tetragonal KPt2B2H (P4/mmm, #123), (001)-oriented surface, another termination by DFT (r2SCAN) → surface energy γ 0.7 J/m^2
cubic Tl2CuAlF6 (Fm-3m, #225) by a learned potential, on slabs that it relaxed and DFT didn't → area-weighted surface energy of the Wulff shape (MLIP-relaxed slabs, no DFT relaxation) 0.28 J/m^2, Wulff area fraction of the main facet family from slabs relaxed with a machine-learning potential but not with DFT 89 %, Wulff shape flatness (MLIP-relaxed slabs, no DFT relaxation) 1, elongation of the Wulff construction from slabs optimized with a machine learning interatomic potential but not with DFT 1, sphericity Ψ of the Wulff construction from slabs optimized with a machine-learned interatomic potential and not with DFT 0.89
monoclinic Rb2Zn3O4 (C2/c, #15) by r2SCAN+rVV10 → enthalpy of formation -1.6 eV/atom
tetragonal Cs3Ag3I2Br4 (I-4m2, #119) by r2SCAN+rVV10 → V/N 36 Å^3/atom
orthorhombic Ag3Sb (Pmmn, #59), (102)-oriented surface by DFT (r2SCAN) → surface energy γ 0.6 J/m^2
rhombohedral bismuth iodide by an optimally tuned hybrid (PBE-based, with a spin-orbit correction) → calculated Eg,dir − Eg,fund (OT hybrid functional) 0.09 eV
GaAs: GaAs with 1 As, 1 Zn and 1 H added, and 2 Ga removed, in charge state −2, structure 88d531 by PBEsol → energy relative to the starting structure -0.51 eV
TiN: the TiN(001) surface with 1 N and 4 O added, structure af2cee by PBEsol → energy relative to the starting structure 0.75 eV